DFT results

Formula  Symmetry  Theory  Result
LaP<sub>12</sub>Rh<sub>4</sub>  Im-3, No. 204  DFT (PBE)  magnetic moment per atom 0.0 μB/atom
Sr2Ag(PO4)2  C2/m  r2SCAN meta-GGA  computed smallest direct band-gap energy E<sub>g</sub>,dir 0.92 eV